With r2SCAN meta-GGA, we obtain for Bi2Ba3O8 (No. 166) an average Bader charge of Ba of 1.64 e, an average Bader charge of Bi of 2.33 e and an average Bader charge of O of -1.20 e. Calculations on TiTl2I5Br (No. 107) with r2SCAN+rVV10 yield a computed E_g^dir (with SOC) of 0.62 eV. Calculations on Nb10LiO18 (No. 14) with r2SCAN meta-GGA yield a principal EFG component V_zz at the Li site of -0.07 ×10²¹ V/m², an EFG asymmetry parameter η at the Li site of 0.87, a magnitude of the Li quadrupole coupling constant of 0.072 MHz and a Li NQR frequency ν_NQR (highest line) of 0.041 MHz. With r2SCAN meta-GGA, we obtain for Au2PdBa (No. 166) an ε_2^inter(0.5 eV) of 14, an ε_2^inter(0.75 eV) of 8.0, an ε_2^inter(1 eV) of 6.6, an ε_2^inter(1.25 eV) of 8.7, an ε_2^inter(1.5 eV) of 9.4 and an ε_2^inter(2 eV) of 10. Calculations on Al8ZnPd2 (No. 12) with r2SCAN meta-GGA yield an ε_2^inter(3 eV) of 20 and an ε_2^inter(5 eV) of 4.8. With r2SCAN+rVV10, we obtain for La2CaTe4 (No. 122) a number of 5d electrons per lanthanum atom in filled states of 1.9, a number of 4f electrons per lanthanum atom in filled states of 0.2, a La 4f-band center vs. VBM (occupied states) of -1.19 eV, a number of 5s electrons per tellurium atom in filled states of 1.7, a Te 5s-band center vs. VBM (occupied states) of -10.35 eV and a number of 5p electrons per tellurium atom in filled states of 4.7. With r2SCAN+U, we obtain for RhNiK2F6 (No. 139) a nearest-neighbour Ni–F distance of 1.96 angstrom, a nearest-neighbour Rh–F distance of 2.04 angstrom and a nearest-neighbour K–F distance of 2.87 angstrom. With r2SCAN meta-GGA, we obtain for Ga2RhNiLa (No. 129) a real relative permittivity (n² − k²) at 633 nm of -4.6 and an imaginary part of the dielectric function at 633 nm of 19. Calculations on PbRaSi2O6 (No. 63) with r2SCAN + SOC yield a VB spin splitting of 0.00 meV, a valence-band linear Rashba/Dresselhaus spin-splitting coefficient of 0.00 eV Å, a conduction-band spin splitting Δ_c of 0.00 meV and a k-linear conduction-band spin-splitting coefficient of 0.00 eV Å. With r2SCAN+U, we obtain for WMnCeKO6 (No. 160) a volume of 13 Å³/atom. With r2SCAN+rVV10, we obtain for PtSr2P (No. 11) a reflectance at a wavelength of 450 nm of 33 %, a reflectance at a wavelength of 550 nm of 42 %, a reflectance at a wavelength of 633 nm of 44 % and a reflectance at a wavelength of 650 nm of 44 %. Calculations on BiAuNaK (No. 11) with HSE06 hybrid DFT yield a computed band gap E_g of 1.0 eV. With r2SCAN meta-GGA, we obtain for Nb12Li7O24 (No. 2) an average Bader charge of Li of 0.91 e, an average Bader charge of Nb of 2.00 e and an average Bader charge of O of -1.26 e. With r2SCAN meta-GGA, we obtain for AlGa3Mg4Sr2 (No. 115) a magnitude of the Al quadrupole coupling constant of 8.39 MHz and an Al NQR frequency ν_NQR (highest line) of 2.52 MHz. With r2SCAN+rVV10, we obtain for Au4Sr3Sb2 (No. 12) a bare Drude plasma energy of 3.30 eV, a lowest unscreened intraband plasma energy over electric-field directions of 0.63 eV, a position of the lowest plasmon resonance of 11.28 eV, an opaque-surface solar absorptance α_sol of 53 %, a light transmittance τ_v of a 10 nm layer of 23 % and an energy width ΔE of the hyperbolic window of 0.51 eV. With r2SCAN+rVV10, we obtain for C20H26O16Zn2 (No. 2) a principal EFG component V_zz at the Zn site of -5.54 ×10²¹ V/m², an EFG asymmetry parameter η at the Zn site of 0.20, a magnitude of the Zn quadrupole coupling constant of 16.4 MHz and a Zn NQR frequency ν_NQR (highest line) of 4.87 MHz.